Computed values

r2SCAN meta-GGA gives ZnSc2O4 in Fd-3m, no. 227 a mean atomic volume of 11.9 Å^3/atom.
r2SCAN meta-GGA predicts that SmMgAu2 in Fm-3m, no. 225 has a mean atomic volume of 21.3 Å^3/atom.